r²SCAN predicts that CuPd₉Y₂ [P4/mmm, no. 123] has an Y-site Vzz of -0.39 ×10²¹ V/m², an electric field gradient asymmetry η at the yttrium nucleus of 0.00, a Cu-site Vzz of -0.71 ×10²¹ V/m², an electric field gradient asymmetry η at the copper nucleus of 0.00, a Cu quadrupolar coupling constant CQ (absolute value) of 3.80 MHz and a position of the highest-frequency peak in the copper NQR spectrum of 1.90 MHz. HSE06 gives As₂Pd₃S₈ [P3̄m1, no. 164] a calculated band gap of 2.08 eV. r2SCAN+U+rVV10 gives vanadium oxydibromide (VOBr₂) [Immm, no. 71] a calculated smallest direct band-gap energy Eg,dir of 0.40 eV. r²SCAN predicts that Hf₃RhS₆ [R3̄, no. 148] has a net magnetic moment μ of 0.00 μB/atom. r²SCAN predicts that Pt2AuB [R3m] has a D(EF) of 0.28 per eV per atom. r2SCAN shifted to the HSE06 gap predicts that CaO₂₁P₆Ta₂ [C2/m, no. 12] has an index of refraction at 4° to the a-axis for a wavelength of 589 nm of 1.63, a refractive index nb at 589 nm of 1.66 and a refractive index at 589 nm for light polarized nearly perpendicular to the ab plane of 1.69. r²SCAN gives Mg5Zn3In3 [P1] an intraband plasma frequency of 6.64 eV, a root-mean-square Fermi velocity of 10.3 ×10⁵ m/s, a ρ0λ product of 12.1 ×10⁻¹⁶ Ω m², a minimum plasma frequency of 5.95 eV, a maximum plasma energy ħω_p of 7.09 eV and a resistivity × MFP along the best axis of 10.8 ×10⁻¹⁶ Ω m². r²SCAN gives YbZn₁₃ [Fm3̄c, no. 226] an intraband plasma frequency of 3.56 eV, a root-mean-square Fermi velocity of 6.61 ×10⁵ m/s and a ρ0λ product of 27.6 ×10⁻¹⁶ Ω m². r²SCAN predicts that CF₃Y₃ [R3̄, no. 148] has a ρ of 4.99 g/cm³. r²SCAN gives sodium gallate (NaGaO₂) [R3̄m, no. 166] a mean Bader charge on sodium atoms of 0.86 e, a mean Bader charge on gallium atoms of 1.95 e and a mean Bader charge on oxygen atoms of -1.40 e. r2SCAN+rVV10 gives Bi₂La₅Ru [Pnma, no. 62] a formation energy of -0.83 eV atom⁻¹. r²SCAN gives Al₈Rh₄Y [I4/mmm, no. 139] a number of 4d electrons per yttrium atom in filled states of 2.2, a centre of gravity of the occupied Y 4d states with respect to the Fermi energy of -2.49 eV, a number of 4d electrons per rhodium atom in filled states of 8.5, a centre of gravity of the occupied Rh 4d states with respect to the Fermi energy of -2.95 eV, a number of 3p electrons per aluminum atom in filled states of 2.1 and a centre of gravity of the occupied Al 3p states with respect to the Fermi energy of -3.75 eV. HSE06+SOC predicts that ordered InSb₀.₁₂₅As₀.₈₇₅ [F4̄3m, no. 216] has an electron DOS effective mass of 0.014 mₑ, a CB effective density of states at room temperature of 4.1e+16 cm⁻³, a hole eff. mass of 0.44 mₑ, a density-of-states mass md* for holes of 0.59 mₑ and a valence-band effective DOS at room temperature of 1.1e+19 cm⁻³. r²SCAN gives Y3Cu4Si4 [Immm] a Cu-site Vzz of -2.04 ×10²¹ V/m², an electric field gradient asymmetry η at the copper nucleus of 0.61, a Cu quadrupolar coupling constant CQ (absolute value) of 10.8 MHz and a position of the highest-frequency peak in the copper NQR spectrum of 5.75 MHz. r²SCAN gives CoN₂Sr₂ [I4/mmm, no. 139] a ΘCW of -33 K. r²SCAN gives Hf₂MnSi₂ [P4/mbm, no. 127] a log-log slope of magnetic moment versus volume of 1.43 and a bulk modulus B of 138 GPa.